Simulation summary

TaNi5 (space group Cmmm), (100) surface, 7.2 Å film
functional: HSE
D(E) averaged from about 0.2 eV below to about 0.2 eV above EF: 0.416 states/eV per atom

YMnAu4, (110) thin film, thickness t ≈ 8 Å
functional: GGA-PBEsol
D(E) averaged from about 0.2 eV below to about 0.2 eV above EF: 0.509 states/eV per atom
degree of spin polarisation around EF: -23.57 %
largest single-site spin moment (m_max): 4.112 Bohr magnetons